organosilicate glass (SiCOH) with one methyl group to three Si (modelled as Si30C10O55H30), reaction Si-CH3 + HF → Si-F + CH4 of one molecule with one Si-CH3 bond, at one 1.83 Å bond picked for a low transition state, with the attacked Si bonded to 3 O and 1 C, and the leaving C to 3 H and 1 Si at angles of 109°, 111° and 113° to the bond; transition-state theory on r²SCAN+rVV10 (remark: not checked against measurements; the glass is a bond-switching model; no tunnelling or back reaction); log10 of the pre-exponential factor in s⁻¹ at 900 °C, including the zero-point contribution 12.6
La2Si2O7 in non-crystalline form, reaction Si-O + H2O → Si-OH + H-O of one molecule with one Si-O bond, at one 1.64 Å bond picked as typical, with the attacked Si bonded to 4 O, and the leaving O to 1 Si and 2 La at angles of 95° and 118° to the bond; transition-state theory on r²SCAN+rVV10 (remark: not checked against measurements; a learned potential made the glass; other bonds change too; the highest of 3 saddles; includes the molecule's move from another atom, where it may react more easily; rough, as the saddle's unstable mode wasn't resolved; a higher saddle may lie on the way; no tunnelling or back reaction); log10 of the pre-exponential factor in s⁻¹ at 25 °C, including the zero-point contribution 13.5; log10 of the pre-exponential factor in s⁻¹ at 400 °C, including the zero-point contribution 13.3; log10 of the pre-exponential factor in s⁻¹ at 900 °C, including the zero-point contribution 13.4